reaction Ti(CH3NCH2)(N(CH3)2)3* → Ti(N(CH3)2)3* + CH3NCH2* on Si/Ti-terminated Ti5Si3(0001)
functional: r2SCAN+rVV10//rev-vdW-DF2
remark: this method puts whole depositions too far uphill; run without spin, with rev-vdW-DF2's change with spin added; the program warned about an electronic state
reaction energy (each species adsorbed separately): -1.46 eV